Simulation summary

[r2SCAN+rVV10] GaAlSb2 (P-4m2): static permittivity ε_s in the screened Coulomb potential of a point charge = 13.5
[r2SCAN+U] Ba2CdMnO4(10-12) surface (#152): surface energy σ = 0.79 J m⁻²